Calculated properties

compound	space group	system	method	result
monoclinic GeO(SO4)	C2/c	H interstitial	r2SCAN, against HSE06's band edges	interstitial hydrogen donor depth EC − ED 1.24 eV; acceptor level above the VBM 5.56 eV; deepest defect level measured from the nearest band edge 1.24 eV
orthorhombic cesium zinc sulfide (Cs2ZnS2)	Ibam	H interstitial	r2SCAN+rVV10, against HSE06's band edges	interstitial hydrogen donor depth EC − ED 1.46 eV; acceptor level above the VBM 2.33 eV; deepest defect level measured from the nearest band edge 1.46 eV
cubic calcium osmium hydride (Ca2OsH6)	Fm-3m	H interstitial	r2SCAN, against HSE06's band edges	interstitial hydrogen donor depth EC − ED 0.92 eV; acceptor level above the VBM 3.07 eV; deepest defect level measured from the nearest band edge 0.92 eV
trigonal LaTiSbO6	P312	H interstitial	r2SCAN, against HSE06's band edges	interstitial hydrogen donor depth EC − ED 0.70 eV; deepest defect level measured from the nearest band edge 0.70 eV
monoclinic niobium vanadium oxide (NbVO5)	P21/c	H interstitial	r2SCAN+rVV10, against HSE06's band edges	interstitial hydrogen donor depth EC − ED 0.06 eV; deepest defect level measured from the nearest band edge 0.06 eV
spinel MgAl2S4	-	H interstitial	r2SCAN+rVV10, against HSE06's band edges	interstitial hydrogen donor depth EC − ED 1.14 eV; acceptor level above the VBM 2.36 eV; deepest defect level measured from the nearest band edge 1.14 eV
K2BeH4	P21/m	interstitial H	r2SCAN+rVV10, against HSE06's band edges	interstitial hydrogen donor depth EC − ED 2.32 eV; acceptor level above the VBM 3.42 eV; deepest defect level measured from the nearest band edge 2.32 eV
monoclinic NaGe2N3	Cc	H interstitial	a hydrogen-like model (on r2SCAN's band mass)	interstitial hydrogen donor depth EC − ED 0.04 eV; deepest defect level measured from the nearest band edge 0.04 eV
KLaS2	R-3m	interstitial H	r2SCAN, against HSE06's band edges	interstitial hydrogen donor depth EC − ED 1.29 eV; acceptor level above the VBM 2.22 eV; deepest defect level measured from the nearest band edge 1.29 eV